Computed values

| crystal | system | method | remark | net growth per cycle (GPC) of Ru at 100 °C [atoms/nm²] | net growth per cycle (GPC) of Ru at 200 °C [atoms/nm²] |
|---|---|---|---|---|---|
| thermal ALD of Ru on Ru(0001) from Ru(PhEt)(chd), then O3 | doses: 10 Pa for 2 s then 100 Pa for 10 s, with 5 s purges, PhEt: ethylbenzene, chd: 1,3-cyclohexadiene | a mean-field microkinetic model on r2SCAN+rVV10//rev-vdW-DF2 (worse than guessing on published processes) | this model missed its lab check; the model has no sink for the precursor's carbon, so any that stays limits growth; no growth of Ru, with solid RuO2 favoured; that may be false, as this functional puts deposition too far uphill | 0.00 | 0.00 |